Computed values

a free-standing (111) film of 4 cation layers cut from polar orthorhombic (Pca21) Hf0.5Zr0.5O2, polar axis c, Hf and Zr in alternate planes, with 1 × (F⁻ added on the positive face and O replaced by F on the negative face) per 45 Å² cell by r2SCAN+rVV10 (remark: the same calculation in HSE06 missed its lab check; the k-mesh can miss a band edge) -> ionisation energy I from bulk Ev at the surface with positive bound charge 7.63 eV, bulk-referenced IP on the negative side of the polarization 7.25 eV
vacuum-separated ZrO2 (010) slab containing 6 cation planes and constructed from the non-centrosymmetric orthorhombic structure (space group Pca2_1), polar axis along c, 2 H2O adsorbed on each surface per 27 Å² cell by one-shot HSE06 on r2SCAN+rVV10 orbitals and geometries (remark: not checked against measurements; sensitive to the arrangement of H; the k-mesh can miss a band edge) -> ionization energy averaged over both surfaces 8.01 eV, depth of the conduction band minimum below the vacuum level, averaged over both faces 2.27 eV, calculated energy band gap (counting any surface states) 5.74 eV
free-standing (100) slab of monoclinic (P21/c) HfO2 with 6 cation layers, clean film held at +1.5% biaxial lattice strain by HSE06 on r2SCAN+rVV10 geometries (remark: this method missed its lab check; the k-mesh can miss a band edge) -> ionization energy from the bulk VBM averaged over both surfaces 8.74 eV